{"compound": "clean C54-TiSi2(001) slab", "system": "C atom (bonded to H and 2 C; 3.3 Å above the adsorbate-free surface's top heavy atom) of intact adsorbed pyridine, adsorbed at a surface density of 0.64 × 10¹⁴ per cm²", "method": "r2SCAN ΔSCF on r2SCAN+rVV10 geometries", "remark": "not checked against measurements; the thin slab distorts; the surface is metastable, as it has a lower form", "core-level C 1s binding-energy shift (relative to C bonded to H and 2 C in gaseous pyridine, 1.39 and 1.39 Å from its heavy neighbours, after adding the adsorbate-free surface's work function) [eV]": -2.59, "initial-state part of the C 1s shift (relative to C bonded to H and 2 C in gaseous pyridine, 1.39 and 1.39 Å from its heavy neighbours, after adding the adsorbate-free surface's work function) [eV]": 0.13, "final-state (screening) part of the C 1s shift (relative to C bonded to H and 2 C in gaseous pyridine, 1.39 and 1.39 Å from its heavy neighbours, after adding the adsorbate-free surface's work function) [eV]": -2.72}